First-principles data

With r2SCAN+rVV10, we obtain for wurtzite AlN with Ga on 8.33% of the cation sites and La on 8.33% of the cation sites (stress-free, one quasi-random Al40Ga4La4N48 cell) an effective coordination number of N of 3.7 and a mean bond length around N of 1.911 angstrom. With r2SCAN+rVV10, we obtain for wurtzite GaN with 8.33% Sr and 8.33% Zr on the cation sublattice (stress-free, Ga40Sr4Zr4N48 SQS supercell, one configuration) an effective coordination number of N of 3.7 and a mean bond length around N of 1.970 angstrom. Calculations on wurtzite AlN with 16.7% Zn and 16.7% Si on the cation sublattice ((0001) film, ε_xx = ε_yy = +3%, single SQS cell (Al32Zn8Si8N48)) with r2SCAN+rVV10 yield an effective coordination number of N of 3.7 and a mean bond length around N of 1.891 angstrom. With r2SCAN+rVV10, we obtain for layered hexagonal Ga0.75Sc0.25N doped with 4.17 cat% Gd, held flat (stress-free, Ga34Sc12Gd2N48 SQS supercell, one configuration) an effective coordination number of N of 4.0 and a mean bond length around N of 2.026 angstrom. Calculations on ZB Al0.75Sc0.25N containing 2.08% yttrium (cation basis) (stress-free, Al35Sc12YN48 SQS supercell, one configuration) with r2SCAN+rVV10 yield an effective coordination number of N of 3.8 and a mean bond length around N of 1.940 angstrom. Calculations on wurtzite GaN with 16.7% Ca and 16.7% Ti on the cation sublattice ((0001) film, ε_xx = ε_yy = +2%, single SQS cell (Ga32Ca8Ti8N48)) with r2SCAN+rVV10 yield an effective coordination number of N of 3.5 and a mean bond length around N of 1.976 angstrom. With r2SCAN+rVV10, we obtain for wurtzite GaN with 25% Zn and 25% Si on the cation sublattice (stress-free, Ga24Zn12Si12N48 SQS supercell, one configuration) an effective coordination number of N of 3.5 and a mean bond length around N of 1.880 angstrom. With r2SCAN+rVV10, we obtain for Ca/Hf co-doped zinc-blende GaN (16.7% Ca and 16.7% Hf, as fractions of cation sites) (stress-free, Ga32Ca8Hf8N48 SQS supercell, one configuration) an effective coordination number of N of 3.6 and a mean bond length around N of 1.996 angstrom.